AlB2-type niobium diboride (P6/mmm, #191), (11-20) plane strained biaxially by -1% | CHGNet 0.3.0 (machine-learned potential) | energy relative to the unstrained cell 1.587 meV/atom | mean in-plane stress, positive in tension -2.297 GPa
L10 titanium aluminide, uniaxial ε_[110] = -2.4%, ε_⊥ = 0 | EAM (force field) | energy relative to the unstrained cell 6.261 meV/atom | uniaxial stress, positive in tension -5.136 GPa
tetragonal InBN2 (P-4m2, #115), (001) plane strained biaxially by -1% | PET-OMat-S (machine-learned potential) | energy relative to the unstrained cell 2.116 meV/atom | mean in-plane stress, positive in tension -3.365 GPa
cadmium telluride (CdTe), +2.4% [110] uniaxial strain | Stillinger-Weber (force field) | energy relative to the unstrained cell 2.428 meV/atom | uniaxial stress, positive in tension 0.930 GPa
tetragonal ditantalum silicide (Ta2Si) (I4/mcm, #140), (110) plane strained biaxially by +3% | PET-OMAD-S (machine-learned potential) | energy relative to the unstrained cell 27.39 meV/atom | mean in-plane stress, positive in tension 8.813 GPa
zinc-blende ZnS, uniaxial ε_[111] = +1%, ε_⊥ = 0 | AM05 | energy relative to the unstrained cell 0.777 meV/atom | uniaxial stress, positive in tension 1.221 GPa
hcp titanium, (0001) plane strained biaxially by -1.2% | PET-OMAD-S (machine-learned potential) | energy relative to the unstrained cell 3.100 meV/atom | mean in-plane stress, positive in tension -2.208 GPa
indium nitride (InN), (0001) plane strained biaxially by +1.5% | PBE+D4 | energy relative to the unstrained cell 5.207 meV/atom | mean in-plane stress, positive in tension 3.422 GPa
trigonal GaSrSiH (P3m1, #156), (0001) plane strained biaxially by -1% | PET-MAD-S 1.6 (machine-learned potential) | energy relative to the unstrained cell 1.748 meV/atom | mean in-plane stress, positive in tension -1.531 GPa
rock-salt barium selenide (Fm-3m, #225), (001) plane strained biaxially by +2% | DFT (PBE) | energy relative to the unstrained cell 7.591 meV/atom | mean in-plane stress, positive in tension 1.521 GPa
orthorhombic Si2CSn (Fmm2, #42), uniaxial ε_[001] = +2%, ε_⊥ = 0 | rev-vdW-DF2 | energy relative to the unstrained cell 3.989 meV/atom | uniaxial stress, positive in tension 3.298 GPa
fluorite cadmium fluoride (Fm-3m, #225), (001) plane strained biaxially by +1.6% | PET-OMat-S (machine-learned potential) | energy relative to the unstrained cell 3.658 meV/atom | mean in-plane stress, positive in tension 2.669 GPa